hydroxylated (101) surface of α-cristobalite SiO2, 4.9 OH nm⁻², all single silanols, reaction O-Hf(C5H5)(NMe2)2* + N2H4 → O-Hf(C5H5)(NMe2)(NHNH2)* + HNMe2 (co-reactant's ligand exchange; following O-H* + HfCp(NMe2)3 → O-Hf(C5H5)(NMe2)2* + HNMe2; the grafted Hf is bonded to one O of the surface), 1.63 nm² cell; ωB97M-V//r2SCAN+rVV10 (remark: r2SCAN+rVV10 missed its lab check on barriers; a lower path may exist); activation barrier (from the adsorbed state): 1.28 eV; transition-state energy (relative to the separated reactants): 0.46 eV; reverse barrier (from the adsorbed products): 1.07 eV